DFT results

At the r2SCAN level, Sr2ScPd3As4 (strontium scandium palladium arsenide) (space group #115) shows a bulk modulus of 85 GPa.
According to r2SCAN+U, SrCoP2O7 (space group #14) has a bulk modulus of 72 GPa.
At the r2SCAN level, YNi3Al9 (space group R32) shows a bulk modulus of 114 GPa.
According to r2SCAN, TiSe2 (titanium selenide) (space group #227) has a bulk modulus of 46 GPa.
According to r2SCAN+rVV10, La4Sb2PTe (space group #10) has a bulk modulus of 64 GPa.
At the r2SCAN+rVV10 level, C14H28N2O8 (space group #2) shows a bulk modulus of 22 GPa.
At the r2SCAN level, the Hf-Zn compound HfZn4 (space group #74) shows a bulk modulus of 107 GPa.
At the r2SCAN level, AlSiP3 (space group #62) shows a bulk modulus of 92 GPa.
According to r2SCAN, BaRu6O12 (space group P4/n) has a bulk modulus of 151 GPa.
At the r2SCAN+rVV10 level, C14H14O7Zn (space group #4) shows a bulk modulus of 20 GPa.
At the r2SCAN level, the Mg-Pd-Cu compound Mg3Pd2Cu (space group #65) shows a bulk modulus of 93 GPa.
At the r2SCAN level, CoFeRh4S8 (cobalt iron rhodium sulfide) (space group #216) shows a bulk modulus of 106 GPa.
At the r2SCAN level, Ba2Zn3Sn4Ge (space group P-4m2) shows a bulk modulus of 50 GPa.
At the r2SCAN level, the Na-Hg-Pb compound Na2HgPb (space group #216) shows a bulk modulus of 29 GPa.
At the r2SCAN+rVV10 level, La2(C3H2O6)3·6H2O (space group #155) shows a bulk modulus of 38 GPa.
According to r2SCAN+rVV10, C12H12N4O3 (space group P-1) has a bulk modulus of 17 GPa.
According to r2SCAN, cubic ye'elimite (Ca4Al6O12(SO4)) has a bulk modulus of 94 GPa.
At the r2SCAN level, Sc4BiSbN (space group #63) shows a bulk modulus of 86 GPa.
According to r2SCAN, the Mg-Zr-Ag compound Mg3ZrAg2 (space group #123) has a bulk modulus of 70 GPa.
According to r2SCAN, the Y-Hf-Rh compound Y2HfRh3 (space group #164) has a bulk modulus of 136 GPa.
According to r2SCAN, the Y-Ir-In compound Y4Ir2In5 (space group #10) has a bulk modulus of 71 GPa.
According to r2SCAN, PtRuO4 (space group P21/c) has a bulk modulus of 262 GPa.
At the r2SCAN+U level, Ba3La7Cr7Ti3O30 (space group #1) shows a bulk modulus of 186 GPa.
According to r2SCAN, V5B6 (vanadium boride) (space group #65) has a bulk modulus of 291 GPa.